Calculated properties

DFT-r2SCAN run on monoclinic Ag6SeF5 (space group C2/m) finished: ε2 at 3 eV excluding the intraband (Drude) term = 1.8, ε2 at 5 eV excluding the intraband (Drude) term = 3.6
DFT-r2SCAN run on tetragonal TaNb2Mo (space group I4/mmm) finished: ε2 at 3 eV excluding the intraband (Drude) term = 20, ε2 at 5 eV excluding the intraband (Drude) term = 20
DFT-r2SCAN run on tetragonal CaMnIrSi2 (space group I-4m2) finished: ε2 at 0.5 eV excluding the intraband (Drude) term = 18, ε2 at 0.75 eV excluding the intraband (Drude) term = 32, ε2 at 1 eV excluding the intraband (Drude) term = 25, ε2 at 1.25 eV excluding the intraband (Drude) term = 19, ε2 at 1.5 eV excluding the intraband (Drude) term = 19, ε2 at 2 eV excluding the intraband (Drude) term = 19
DFT-r2SCAN run on PuPtH6 (space group R-3m) finished: ε2 at 0.5 eV excluding the intraband (Drude) term = 26, ε2 at 0.75 eV excluding the intraband (Drude) term = 23, ε2 at 1 eV excluding the intraband (Drude) term = 13, ε2 at 1.25 eV excluding the intraband (Drude) term = 8.7, ε2 at 1.5 eV excluding the intraband (Drude) term = 4.8, ε2 at 2 eV excluding the intraband (Drude) term = 2.7
DFT-r2SCAN run on tetragonal La4CuZn3 (space group P4/mmm) finished: ε2 at 3 eV excluding the intraband (Drude) term = 7.7, ε2 at 5 eV excluding the intraband (Drude) term = 6.9
DFT-r2SCAN run on monoclinic Sr3Pd2Ge4 (space group C2/m) finished: ε2 at 0.5 eV excluding the intraband (Drude) term = 42, ε2 at 0.75 eV excluding the intraband (Drude) term = 19, ε2 at 1 eV excluding the intraband (Drude) term = 9.2, ε2 at 1.25 eV excluding the intraband (Drude) term = 10, ε2 at 1.5 eV excluding the intraband (Drude) term = 11, ε2 at 2 eV excluding the intraband (Drude) term = 11
DFT-r2SCAN run on tetragonal MnCrN2 (space group I-42d) finished: ε2 at 0.5 eV excluding the intraband (Drude) term = 19, ε2 at 0.75 eV excluding the intraband (Drude) term = 24, ε2 at 1 eV excluding the intraband (Drude) term = 22, ε2 at 1.25 eV excluding the intraband (Drude) term = 16, ε2 at 1.5 eV excluding the intraband (Drude) term = 19, ε2 at 2 eV excluding the intraband (Drude) term = 19
DFT-r2SCAN run on tetragonal GdOs2Al2B (space group P4/mmm) finished: ε2 at 0.5 eV excluding the intraband (Drude) term = 44, ε2 at 0.75 eV excluding the intraband (Drude) term = 32, ε2 at 1 eV excluding the intraband (Drude) term = 24, ε2 at 1.25 eV excluding the intraband (Drude) term = 19, ε2 at 1.5 eV excluding the intraband (Drude) term = 15, ε2 at 2 eV excluding the intraband (Drude) term = 14
DFT-r2SCAN run on orthorhombic HfTaCo (space group Ima2) finished: ε2 at 0.5 eV excluding the intraband (Drude) term = 117, ε2 at 0.75 eV excluding the intraband (Drude) term = 73, ε2 at 1 eV excluding the intraband (Drude) term = 51, ε2 at 1.25 eV excluding the intraband (Drude) term = 42, ε2 at 1.5 eV excluding the intraband (Drude) term = 35, ε2 at 2 eV excluding the intraband (Drude) term = 27
DFT-r2SCAN run on hexagonal SrPd6Si4 (space group P-6m2) finished: ε2 at 0.5 eV excluding the intraband (Drude) term = 59, ε2 at 0.75 eV excluding the intraband (Drude) term = 45, ε2 at 1 eV excluding the intraband (Drude) term = 45, ε2 at 1.25 eV excluding the intraband (Drude) term = 37, ε2 at 1.5 eV excluding the intraband (Drude) term = 20, ε2 at 2 eV excluding the intraband (Drude) term = 11
r²SCAN+rVV10 run on HgSbAs (space group P3m1) finished: ε2 at 0.5 eV excluding the intraband (Drude) term = 43, ε2 at 0.75 eV excluding the intraband (Drude) term = 27, ε2 at 1 eV excluding the intraband (Drude) term = 22, ε2 at 1.25 eV excluding the intraband (Drude) term = 25, ε2 at 1.5 eV excluding the intraband (Drude) term = 31, ε2 at 2 eV excluding the intraband (Drude) term = 45
DFT-r2SCAN run on CoNi2Ga4 (space group I4/mmm) finished: ε2 at 0.5 eV excluding the intraband (Drude) term = 21, ε2 at 0.75 eV excluding the intraband (Drude) term = 17, ε2 at 1 eV excluding the intraband (Drude) term = 17, ε2 at 1.25 eV excluding the intraband (Drude) term = 11, ε2 at 1.5 eV excluding the intraband (Drude) term = 11, ε2 at 2 eV excluding the intraband (Drude) term = 13